DFT results

InAlGa4N6 (Cmmm), +1.6% uniaxial strain along [001] by DFT-HSE06 -> calculated minimum direct band gap 2.713 eV, E_strained − E_unstrained 1.897 meV/atom, uniaxial normal stress (compression negative) 3.698 GPa
BiS2 (bismuth disulfide) (C2/m), +1.6% uniaxial strain along [001], other dimensions held by HSE06+D3(BJ) -> calculated minimum direct band gap 1.982 eV
C5H3Cl2HgI2N (C2/c) by MN12-SX -> calculated minimum direct band gap 3.433 eV
C6H5BrN2 (P-1) by HISS+SOC -> calculated minimum direct band gap 3.390 eV
Zn4O3S (I-42m), +1.6% uniaxial strain along [110], other dimensions held by B3LYP -> calculated minimum direct band gap 2.598 eV
Zn3Hg2S5 (R3m) by DFT-HSE06 -> calculated minimum direct band gap 1.613 eV
Ga2B2P3Sb (R3m), on the lattice of Al2B2P3Sb by DFT-HSE06 -> calculated minimum direct band gap 1.322 eV
2H-CuYO2 by RS-DDH -> calculated minimum direct band gap 4.502 eV, median energy of optical excitations 8.945 eV
K2Sb2TeSe3 (P1) by B3LYP -> calculated minimum direct band gap 2.319 eV
BaSb2O6 (barium metaantimonate) (C2/c) by r²SCAN0 -> calculated minimum direct band gap 5.231 eV
Pb4MgSSe4 (I4/m), +1% biaxial strain in the (001) plane, other dimensions held by DFT-HSE06 (remark: doubtful: the k-points may have missed a band edge, or a crossing of bands) -> calculated minimum direct band gap 1.550 eV
Zn4P6N12S (I-43m) by B3LYP -> calculated minimum direct band gap 6.238 eV